ZnAu$_6$Ag$_2$ [P4$_2$/mnm, No. 136] was studied in r2SCAN, where its ΔH$_f$ equals -0.09 eV atom⁻¹.